PdSnAs2 (space group C2/m); r2SCAN; PDOS(E_F) of palladium 4d orbitals per eV per atom of Pd 0.14; PDOS(E_F) of tin 5s orbitals per eV per atom of Sn 0.083; PDOS(E_F) of tin 5p orbitals per eV per atom of Sn 0.30; PDOS(E_F) of arsenic 4s orbitals per eV per atom of As 0.025; PDOS(E_F) of arsenic 4p orbitals per eV per atom of As 0.27
Hf2CuSi2 (space group C2/m); r2SCAN; V_zz at the Cu nucleus -2.10 ×10²¹ V/m²; η_Q(Cu) 0.78; Cu quadrupolar coupling constant C_Q (absolute value) 11.2 MHz; highest nuclear quadrupole resonance frequency of copper 6.12 MHz
K2LiNpSe4 (space group P2/m); r2SCAN+rVV10; average net Bader charge per K atom 0.79 e; average net Bader charge per Li atom 0.91 e; average net Bader charge per Np atom 1.89 e; average net Bader charge per Se atom -1.09 e
C9H12OS5 (space group P-1); r2SCAN+rVV10; volume per atom 10.9 Å³ per atom
Li2CeMnCl8 (space group P2/m); r2SCAN+U+rVV10 shifted to the HSE06 gap; refractive index at 589 nm for light polarized along b 1.63; principal index of refraction at λ = 589 nm with vibration direction 33° from c 1.87; index of refraction at 589 nm along a principal axis tilted 14° from a 1.99
BaBi2Nb2O9 (space group Cmc21); r2SCAN; electron effective mass along c 0.49 m_0; electron effective mass along [010] 0.70 m_0
V5Cr (space group Cmmm); r2SCAN; total magnetic moment per atom 0.20 μB per atom
LaMgNiSn2 (space group P4/nmm); r2SCAN; average atomic basin volume of lanthanum from Bader analysis 24.1 Å3; average atomic basin volume of magnesium from Bader analysis 8.0 Å3; average atomic basin volume of nickel from Bader analysis 16.8 Å3; average atomic basin volume of tin from Bader analysis 33.5 Å3
CaGaAlSe4 (space group P4/nbm); r2SCAN+rVV10; pressure derivative of the band gap -13.0 meV/GPa; calculated band-gap deformation potential dE_g/d ln V 0.51 eV; calculated a_V (lowest direct gap) 0.77 eV; bulk modulus 38.8 GPa
K3NaU2Se6 (space group C2/m); r2SCAN+rVV10; current spin polarization 100 %
BaZn2V2O8 (space group P-3); r2SCAN; compression modulus 72 GPa
Na2AgCuF6 (space group P21/c); r2SCAN; electron effective mass along a 1.4 m_0; effective electron mass along c* 11 m_0